AuB3 (space group P-6m2, #187), on the lattice of IrB3 | PBEsol | theoretical band gap: 0.00 eV